{"formula": "a bilayer of boron phosphide on WSSe (S-W-Se from the bottom) midway between AbA Bc and AbA Ca stacking", "case": "sites lettered from the bottom, anions in capitals, strained to a common lattice", "xc": "rev-vdW-DF2", "remark": "not checked against measurements; sensitive to the choice of valence shells", "energy relative to AbA Bc stacking [meV per unit cell]": 31.03, "interlayer spacing between the facing atomic planes [Å]": 3.553}